Simulation summary

[DFT-PBE] L12 YPt3 [Pm-3m]: shear modulus μ = 71 GPa, Young's modulus = 188 GPa
[DFT (r2SCAN)] Cs5CoCl4F4 [P4/mmm, #123]: theoretical density = 4.19 g/cm^3, energy above the convex hull of competing phases = 2 meV atom⁻¹, crystal binding energy relative to isolated atoms = 3.58 eV atom⁻¹
[r²SCAN+U+rVV10] Na2Mn5Cl12 [P2/m, #10]: calculated smallest direct gap = 4.53 eV
[DFT-PBE] Ti2MoAl [F-43m, #216]: heat of formation = -0.13 eV atom⁻¹